Compound, Symmetry, Theory, Result
ordered Ga₀.₅Al₀.₅Sb, P4̄m2, DFT-r2SCAN, "maximum electromechanical coupling coefficient k_t² 0.3 %; highest longitudinal piezoelectric charge constant 2.4 pC/N; maximum longitudinal piezoelectric constant e33 0.20 C m⁻²; maximum effective transverse piezoelectric coefficient e31,f 0.18 C m⁻²; highest longitudinal piezoelectric g constant 19.3 mV m/N; (e31,f²/ε)_max 0.3 GPa"
zinc-blende gallium arsenide, -, DFT-r2SCAN, "maximum electromechanical coupling coefficient k_t² 0.4 %; highest longitudinal piezoelectric charge constant 2.3 pC/N; maximum longitudinal piezoelectric constant e33 0.28 C m⁻²; maximum effective transverse piezoelectric coefficient e31,f 0.24 C m⁻²; highest longitudinal piezoelectric g constant 19.0 mV m/N; (e31,f²/ε)_max 0.5 GPa"
AlNi₃Li₂O₆, C2, "r2SCAN+U, with HSE06's ε∞", "maximum electromechanical coupling coefficient k_t² 0.3 %; highest longitudinal piezoelectric g constant 12.3 mV m/N; (e31,f²/ε)_max 1.2 GPa; maximum thickness-shear mode (TSM) coupling k² 0.5 %"
GaEr₃S₆, Cmc2₁, r2SCAN+rVV10, "maximum electromechanical coupling coefficient k_t² 0.1 %; highest longitudinal piezoelectric charge constant 1.3 pC/N; maximum longitudinal piezoelectric constant e33 0.12 C m⁻²; maximum effective transverse piezoelectric coefficient e31,f 0.18 C m⁻²; highest longitudinal piezoelectric g constant 11.7 mV m/N; (e31,f²/ε)_max 0.3 GPa"